Simulation summary

InAlP2 (space group I-42d), (110) surface, 4.0 Å film | PET-MAD-S 1.6 (machine-learned potential) | γ_surf: 0.71 J/m2